DFT results

We ran rev-vdW-DF2 on TlOCl (space group Pmmn) and found that its V/N is 21.4 Å³/atom.
We ran r²SCAN-L on CuCoPtPd (space group Pmmm) and found that its magnetic moment is 0.66 μ_B/atom.
When ordered InSe₀.₅S₀.₅ (space group P3̄m1) is calculated with HSE06@PBE, the calculated Eg^dir is 1.315 eV.
We ran HSE06 on In₃Y₄BN₈ (space group P3m1) (under an applied pressure of 5 GPa) and found that its calculated band-gap energy is 1.21 eV.
When CaSn₂O₅ (space group C2/c) is calculated with PBEsol, the hole effective mass mh* harmonically averaged over directions is 2.151 m_0.
When CuCo₅ (space group Cmmm) (biaxial ε∥ = +2.25%, (100) plane) is calculated with HSE03 (remark: doubtful: the cells may be in different spin or electronic states, so their differences needn't come from the stated change), the DOS within ~0.2 eV of EF is 0.389 states/eV per atom, the electron spin polarization in an energy window around EF is -47.44 % and the highest spin moment of any atom is 2.111 Bohr magnetons.
When Al₆N₃As₂P (space group Cm) is calculated with PBEsol, the DOS within ~0.4 eV of EF is 0.079 states/eV per atom.
We ran PBEsol on Cd₂Zr₃O₈ (space group C2/m) (biaxial ε∥ = +1%, (010) plane) (remark: doubtful) and found that its hole effective mass mh* harmonically averaged over directions is 1.584 m_0.